Simulation summary

DFT-PBEsol run on MoPd5, thin (10-10)-oriented layer, about 8 Å thick ({11-20} on the underlying hexagonal axes), with Ag for the outermost Pd finished: theoretical energy gap = 0.00 eV
HSE03 run on Lu2PbCl2 in R-3m, rhombohedral finished: theoretical energy gap = 0.00 eV
DFT (r2SCAN) run on MgPbS2 in R-3m, rhombohedral, (11-20) slab, 3.9 Å film finished: theoretical energy gap = 3.13 eV
DFT-PBEsol run on Nb3WMo8 in Immm, orthorhombic finished: theoretical energy gap = 0.00 eV
DFT (r2SCAN) run on ordered TaNbSe1.5S1.5 in Pm, monoclinic finished: theoretical energy gap = 0.00 eV
TPSS run on ordered W0.5Mo0.5S1.5Se0.5, nanosheet finished: theoretical energy gap = 1.74 eV
RS-DDH run on BaPtO3 in P63mc finished: theoretical energy gap = 4.00 eV
PBEsol+DMFT run on Cs2RbFeF6 in Fm-3m, cubic finished: theoretical energy gap = 5.96 eV
hybrid DFT (HSE06) run on dimagnesium tricarbide in C2/m, monoclinic, (100) slab, 18.6 Å film finished: theoretical energy gap = 1.54 eV
HSE03 run on CaLaGeSn in C2 finished: theoretical energy gap = 0.00 eV
HISS run on Ir2Rh in P-3m1, trigonal, (10-11) slab, 11.0 Å film finished: theoretical energy gap = 0.00 eV
hybrid DFT (HSE06) run on ordered Cd0.8Hg0.2S0.2Se0.8 in Imm2, orthorhombic, (100) slab, 8.6 Å film finished: theoretical energy gap = 2.00 eV
DFT-PBEsol run on Pb5Se2Te3 in I4/mmm, (100) surface, 6.7 Å film finished: theoretical energy gap = 0.00 eV
hybrid DFT (HSE06) run on Pd4Au4Ag in I4/mmm, (100) surface, 8.4 Å film finished: theoretical energy gap = 0.00 eV
r2SCAN+D3(BJ) run on MoVSe4 in Pm, monoclinic finished: theoretical energy gap = 0.00 eV
hybrid DFT (HSE06) run on PdAu3Cu2Sn8 in Pm finished: theoretical energy gap = 0.00 eV
DFT-PBEsol run on LaAg4Al2 in I4/mmm, tetragonal, (100) slab, 10.4 Å film finished: theoretical energy gap = 0.00 eV
hybrid DFT (HSE06) run on Mg3Y4Bi in R-3m, (11-20) surface, 13.3 Å film finished: theoretical energy gap = 0.00 eV
hybrid DFT (HSE06) run on Sc4Rh3Cu in P4/mmm, tetragonal finished: theoretical energy gap = 0.00 eV
DFT (r2SCAN) run on SrBi2HfS6 in R3 finished: theoretical energy gap = 1.99 eV
DSH run on CaBi2O4 in C2/m, monoclinic finished: theoretical energy gap = 3.54 eV
TM run on beta-zirconium monosilicide in Cmcm, orthorhombic, (100) slab, 9.3 Å film finished: theoretical energy gap = 0.00 eV; vs experiment: bulk ZrSi (B27, Pnma): band gap 0 eV (metallic, no gap)
hybrid DFT (HSE06) run on Rb2PdH4 in I4/mmm, tetragonal finished: theoretical energy gap = 3.81 eV
hybrid DFT (HSE06) run on Y3Au2Ga in P4/mmm, tetragonal, (110) slab, 5.0 Å film finished: theoretical energy gap = 0.00 eV